Simulation summary

Within r2SCAN, Cl diffusion along the Σ3(112)[1-10] symmetric tilt GB in fcc Cu (remark: this method missed its lab check) is found to have a ΔE for moving the solute from its most stable bulk Cu site to the segregation site (negative = downhill) of -0.64 eV.
Bi interfacial diffusion along the coincidence boundary between Cu(111) and 3C-SiC(111) terminated by Si (13:9 surface unit cells, twist angle 13.9°, in-plane strain in SiC of -1.4% and -1.4%) was studied in PBEsol (remark: the same calculation in r2SCAN missed its lab check; an idealized interface), where its ΔE for moving the solute from its most stable bulk Cu site to the segregation site (negative = downhill) equals -0.53 eV.
Zr diffusion along the coincidence-site-lattice interface between Cu(111) and Ta-terminated WC-structured TaN(0001) (4:3 surface unit cells, twist angle 30°, in-plane strain in TaN of -0.6% and -0.6%) was studied in RPBE (remark: the same calculation in r2SCAN missed its lab check; an idealized interface), where its ΔE for moving the solute from its most stable bulk Cu site to the segregation site (negative = downhill) equals -0.38 eV.
Mg diffusion along the coincidence interface of Cu(111) with Ru(0001) (matched at 13:12 surface cells, rotated by 16.1°, Ru strained by -2.7% and -2.7%) was studied in r2SCAN (remark: this method missed its lab check; an idealized interface), where its ΔE for moving the solute from its most stable bulk Cu site to the segregation site (negative = downhill) equals -0.22 eV.